When ZnTiIr₂ (Fm-3m, #225) is calculated with LDA, the calculated band gap is 0.00 eV.
We ran PBEsol on RbKMg2F6 (P4/mmm) (-0.8% biaxial strain in the (001) plane) and found that its strain perpendicular to the (001) plane is 0.526 %.